amorphous indium zinc oxide with an atomic In:Zn ratio of 2:1, In atom (bonded to 6 O; 3.08 Å from the defect) at an O vacancy holding one H (charge -1; as H on metal; the missing O was bonded to 3 In; nearest metals In at 1.9 Å, In at 2.0 Å, In at 2.7 Å, Zn at 3.0 Å and Zn at 3.1 Å)
functional: HSE06 on r2SCAN geometries
remark: such values missed their lab check, which had only other elements; a learned potential made the glass; it may ionize in a larger cell; metals trap two of the electrons, and in HSE06 such forms are almost never as stable as charge +1
¹¹⁵In quadrupolar coupling constant C_Q: -235 MHz

non-crystalline In2O3, In atom (bonded to 6 O; 3.59 Å from the defect) at an O vacancy holding one H (charge +1; as H on metal; the missing O was bonded to 4 In; nearest metals In at 1.9 Å, In at 2.2 Å, In at 2.2 Å, In at 2.7 Å and In at 3.4 Å)
functional: LAK on r2SCAN geometries
remark: such values missed their lab check, which had only other elements; a learned potential made the glass; the sign means little, as η is near 1
¹¹⁵In quadrupolar coupling constant C_Q: 127 MHz

amorphous indium zinc oxide with an atomic In:Zn ratio of 1:1, In atom (bonded to 6 O; 2.86 Å from the defect) at an O vacancy with one H 2.0 Å away (charge -1; as H on metal; the missing O was bonded to 3 In and 1 Zn; the metals nearest to the vacant site are Zn at 1.5 Å, In at 2.0 Å, In at 2.3 Å, In at 2.8 Å and In at 3.0 Å)
functional: HSE06 on r2SCAN geometries
remark: such values missed their lab check, which had only other elements; a learned potential made the glass; it may ionize in a larger cell; metals trap two of the electrons, and in HSE06 such forms are almost never as stable as charge +1
¹¹⁵In quadrupolar coupling constant C_Q: -174 MHz

amorphous indium zinc oxide with an atomic In:Zn ratio of 1:2, In atom (bonded to 6 O at 2.06 to 2.40 Å), defect-free, quenched sample 5
functional: HSE06 on r2SCAN geometries
remark: such values missed their lab check, which had only other elements; a learned potential made the glass
¹¹⁵In quadrupolar coupling constant C_Q: -99 MHz

amorphous indium gallium oxide with an atomic In:Ga ratio of 2:1, In atom (bonded to 7 O; to 6 O without the defect; 3.81 Å from the defect) at interstitial H (charge +1; as a hydroxyl; nearest metals Ga at 2.5 Å, In at 2.7 Å, In at 2.8 Å, Ga at 3.1 Å and In at 3.1 Å)
functional: r²SCAN
remark: such values missed their lab check, which had only other elements; a learned potential made the glass; includes a lasting rearrangement of the glass
¹¹⁵In quadrupolar coupling constant C_Q: 147 MHz
EFG asymmetry parameter η: 0.23

amorphous indium zinc oxide with an atomic In:Zn ratio of 5:1, In atom (bonded to 6 O; 3.77 Å from the defect) at an O vacancy (charge 0; the missing O was bonded to 3 In; nearest metals In at 1.8 Å, In at 1.9 Å, In at 2.4 Å, Zn at 3.0 Å and In at 3.8 Å)
functional: HSE06 on r2SCAN geometries
remark: such values missed their lab check, which had only other elements; a learned potential made the glass; the sign means little, as η is near 1
¹¹⁵In quadrupolar coupling constant C_Q: 128 MHz

a-InGaZnO (In:Ga:Zn = 4:1:1), In atom (bonded to 6 O; 3.53 Å from the defect) at interstitial H (charge -1; as a hydroxyl; nearest metals Zn at 2.4 Å, In at 2.6 Å, In at 2.7 Å, In at 3.0 Å and In at 3.3 Å)
functional: LAK on r2SCAN geometries
remark: such values missed their lab check, which had only other elements; a learned potential made the glass; metals trap two of the electrons, and in HSE06 such forms are almost never as stable as charge +1; includes a lasting rearrangement of the glass
¹¹⁵In quadrupolar coupling constant C_Q: 176 MHz